Simulation summary

r²SCAN+rVV10 gives Sn5SbTe4 [I4/mmm] a volume per atom of 30.9 Å3/atom.
r2SCAN gives NaHgIn4 [Cmmm] a volume per atom of 25.4 Å3/atom.